{"compound": "Ba2LuUO6", "space_group": "I4/m", "method": "r2SCAN+U", "mean net atomic charge of Ba from Bader analysis [e]": 1.58, "mean net atomic charge of Lu from Bader analysis [e]": 2.19, "mean net atomic charge of U from Bader analysis [e]": 2.76, "mean net atomic charge of O from Bader analysis [e]": -1.35}
{"compound": "monoclinic Sc3ZrS4", "space_group": "P2/c, #13", "method": "DFT (r2SCAN)", "mean net atomic charge of Sc from Bader analysis [e]": 1.63, "mean net atomic charge of Zr from Bader analysis [e]": 1.63, "mean net atomic charge of S from Bader analysis [e]": -1.63}